Computed values

DD-PBE0 on HSE06 geometries gives a substitutional boron impurity at the gallium site adjacent to a gallium vacancy defect in alpha-GaN (charge -2, spin 1/2, about C1 symmetry, nucleus: Ga with 4 N at 1.92 to 2.00 Å, 3.26 Å from the atom with the most spin) (remark: the isotropic part lacks core polarization) a gallium-69 contact hyperfine constant of -5.66 MHz and a dipolar hyperfine coupling T(⁶⁹Ga) (A∥ = A_iso + 2T) of 0.56 MHz.